Computed values

Calculations on the etch step (*Si)2(*SiF)SiF → (*Si)2SiF2 + *Si (F moving from its neighbour; once the site has reacted with 1 F2) on bare Si(100) with tilted surface dimers in a p(2×2) arrangement (A = 1.18 nm² per surface cell) with transition-state theory on rev-vdW-DF2//r2SCAN+rVV10 (remark: r2SCAN+rVV10 missed its lab check on barriers) yield a log10 of the rate constant of crossing the barrier in s⁻¹ (25 °C) of -16.4, a log10 of the rate constant of crossing the barrier in s⁻¹ (250 °C) of -3.7 and a log10 of the rate constant of crossing the barrier in s⁻¹ (600 °C) of 3.0. Calculations on the reaction O-H* + SiH3(NiPr2) → O-SiH3* + HNiPr2 (first ligand exchange) on α-cristobalite SiO<sub>2</sub>(101) with single silanols (one OH per surface Si) at 4.9 per nm² (lateral cell area of 1.63 nm²) with transition-state theory on ωB97M-V//r2SCAN+rVV10 (remark: r2SCAN+rVV10 missed its lab check on barriers) yield a log10 of the rate constant of crossing the barrier in s⁻¹ (from the adsorbed state, 100 °C) of 7.1, a log10 of the rate constant of crossing the barrier in s⁻¹ (from the adsorbed state, 200 °C) of 8.2, a log10 of the rate constant of crossing the barrier in s⁻¹ (from the adsorbed state, 300 °C) of 8.8 and a log10 of the rate constant of crossing the barrier in s⁻¹ (from the adsorbed state, 400 °C) of 9.3. With transition-state theory on HSE06-D3(BJ)//r2SCAN+rVV10 with a ωB97M-V cluster correction, we obtain for the etch step (*Ge)(*GeH)(*Si)Si(OH) + H2O(g) + H2O(g) → (*Ge)(*Si)Si(OH)2 + *GeH2 + H2O(g) (H2O breaking the Si-Ge dimer bond, with a second H2O as the proton's relay) on Si0.5Ge0.5(100), with OH on each dimer's Si and H on its Ge, on alternate sides of the row (at the Si that starts bonded to O at 1.66, Si at 2.36, Ge at 2.40 and Ge at 2.46 Å, whose 2.46 Å bond breaks, 1.22 nm² cell) (remark: r2SCAN+rVV10 missed its lab check on barriers; a higher saddle may lie on the way; one random arrangement of the alloy) a log10 of the rate constant of crossing the barrier in s⁻¹ (from the adsorbed state, 25 °C) of -6.4, a log10 of the rate constant of crossing the barrier in s⁻¹ (from the adsorbed state, 250 °C) of 0.9 and a log10 of the rate constant of crossing the barrier in s⁻¹ (from the adsorbed state, 600 °C) of 4.6.